Computed values

Q: What does DFT (r2SCAN) give for the (10-10) surface of La3Rh2NiSn3 (P-62m) (12.9 Å film)?
A: The mean distance to the nearest neighbour is 2.819 Å, the distance between the film's outermost nuclei is 11.60 Å and the shortest distance between two atoms is 2.695 Å.

Q: What does DFT-PBEsol give for a (100) film of Y2RhNiAl (about 8 Å thick (on the ordered crystal's own axes), with In for the outermost Al)?
A: The mean distance to the nearest neighbour is 2.597 Å, the height between the outermost atoms is 6.730 Å and the distance from a replaced site to the nearest atom of the rest of the film is 2.667 Å.

Task: estimate the DFT-PBEsol result for a (100)-cut slab of BaTiNiAs2 (≈12 Å thick, Ti → Ta substitution at the outermost Ti sites).
Answer: mean distance to the nearest neighbour 2.598 Å, height between the outermost atoms 10.16 Å and distance from a replaced site to the nearest atom of the rest of the film 2.467 Å

Q: What does DFT (r2SCAN) give for a (010) slab of orthorhombic TaW2Mo (Immm, #71) (8.9 Å thick film)?
A: The mean distance to the nearest neighbour is 2.692 Å, the distance between the film's outermost nuclei is 6.728 Å and the shortest distance between two atoms is 2.653 Å.

Q: What does hybrid DFT (HSE06) give for a (100) slab of monoclinic CsCaMnCl6 (C2, #5) (6.9 Å thick film)?
A: The mean distance to the nearest neighbour is 2.462 Å, the distance between the film's outermost nuclei is 6.504 Å and the shortest distance between two atoms is 2.215 Å.

Q: What does DFT (r2SCAN) give for the (001) surface of FeSi2 (P4/mmm) (15.3 Å film)?
A: The mean distance to the nearest neighbour is 2.356 Å, the distance between the film's outermost nuclei is 13.28 Å and the shortest distance between two atoms is 2.299 Å.

Q: What does hybrid DFT (HSE06) give for a (001) slab of monoclinic Li3Ba2NbN4 (C2/c, #15) (9.6 Å thick film)?
A: The mean distance to the nearest neighbour is 2.085 Å, the distance between the film's outermost nuclei is 8.339 Å and the shortest distance between two atoms is 1.851 Å.

Q: What does DFT-PBEsol give for a (100) slab of tetragonal RbLiSe (P4/nmm, #129) (16.0 Å thick film)?
A: The mean distance to the nearest neighbour is 2.830 Å, the distance between the film's outermost nuclei is 13.99 Å and the shortest distance between two atoms is 2.495 Å.